Computed values

Crystal & Symmetry & System & Functional & Remark & Lattice thermal conductivity reduction at room temperature [%] & Additional thermal resistivity at room temperature [m K/kW] \\
\hline
4H-SiC & P63mc & In on C's site, 4H polytype, hexagonal (h) C site, charge -1, no free-carrier scattering, 1e20 defects/cm³, averaged over directions & PBEsol (partly with r²SCAN force constants) + T-matrix and Boltzmann transport & the same calculation in r2SCAN missed its lab check on dopants that give free carriers; the defect's scattering is probably a little low; from a small supercell, whose images affect the defect strongly & 69 & 5.3 \\